AsSeBr (space group P21/m)
functional: r²SCAN+rVV10
hull distance: 11 meV/atom
cohesive energy of the solid: 2.71 eV per atom
density: 4.87 g cm⁻³

BaS3Sn (space group #62), V(S), growth environment most conducive to this defect, lattice site 4c (0.34, 0.25, 0.5)
functional: r²SCAN+rVV10 with HSE06 band edges
defect formation energy of the +2 charge state for E_F at the valence band edge: -1.07 eV
defect formation energy of the 0 charge state for E_F at the valence band edge: 1.42 eV

monoclinic HfO2 (space group P21/c), Ca on Hf's site next to Sc on Hf's site
functional: DFT (r2SCAN)
relative energy of the most stable configuration found at 4.54 Å separation (q = -3, closest pair set to zero): -0.08 eV

α-quartz O2Si, V(O)–C(O) complex
functional: hybrid DFT (HSE06)
remark: the host may rearrange around C_O–v_O(+4); C_O–v_O(+4) may not be converged
spin magnetic moment in the +4 charge state: 0 Bohr magnetons

BaTa2O6 (space group P-31m), interstitial Ba
functional: r²SCAN with HSE06 band edges
remark: further charges may be stable
number of unpaired electrons (q = +2): 0.00
number of unpaired electrons (q = +1): 1
number of unpaired electrons (q = 0): 0.00

GaInO4Zn (space group #10), Sn(In)–Al(Ga) complex, alloy in an ordered configuration
functional: hybrid DFT (HSE06)
spin magnetic moment in the +1 charge state: 0 Bohr magnetons

CdCsLiO7P2 (110) surface (space group #26), outermost layer 2 Cs, subsurface O, from the bulk band edges
functional: hybrid DFT (HSE06)
ionisation energy: 6.9 eV

BaSb2Se4 (space group #14), F(Se), Wyckoff position 4e at (0.23, 0.16, 0.57)
functional: r²SCAN+rVV10 with HSE06 band edges
luminescence band width at room temperature for capture of an electron by the defect with charge 0: 0.41 eV

MnAl (space group Pmma), (101) surface, ending in Al over Mn and Al
functional: DFT (r2SCAN)
local magnetic moment of the topmost Mn atoms: 3.94 Bohr magnetons

O9P2Zr2 (001) surface (space group #64), outermost layer O, subsurface P
functional: DFT (r2SCAN)
E − E_VBM of occupied surface states: 1.10 eV
direction-averaged surface stress (tensile positive): 1.8 N/m

hexagonal La2O3 (space group #164), V(La)–Hf(La) complex
functional: hybrid DFT (HSE06)
binding energy E_b for Hf(La)[+1] + V(La)[-3] ⇌ (Hf(La)-V(La))[-2] (positive if bound): 0.63 eV

beta-N4Si3 (space group #176), Si(N)–Si(N) complex
functional: hybrid DFT (HSE06)
remark: Si_N–Si_N(-4) may not be converged; some electrons of Si_N–Si_N(-4) may be the host's own
(-2/-4) level relative to the valence band maximum: 5.47 eV
(-2/-4) level's depth below the conduction band minimum: 0.30 eV

ordered Sb2Se0.75S2.25 (space group #2), S(Sb), lattice site 2i, frac. coords [0.36, 0.17, 0.47]
functional: hybrid DFT (HSE06)
(+1/-1) level relative to the valence band maximum: 0.58 eV
(+1/-1) level's depth below the conduction band minimum: 1.10 eV

C4MoTi3 (01-18) surface (space group #166), outermost layer C4MoTi3, subsurface C4MoTi3
functional: DFT (r2SCAN)
perpendicular relaxation of the outermost titanium atoms away from the slab's central plane: -0.09 Å
perpendicular relaxation of the outermost carbon atoms away from the slab's central plane: 0.03 Å
perpendicular relaxation of the outermost molybdenum atoms away from the slab's central plane: -0.18 Å

GdLa15O24 (space group #5)
functional: DFT (r2SCAN)
ΔH_f: -3.7 eV per atom

B2MgO5Sr (space group #14), Li(Mg)
functional: r²SCAN with HSE06 band edges
remark: further charges may be stable
luminescence band width at room temperature for capture of an electron by the defect with charge 0: 0.87 eV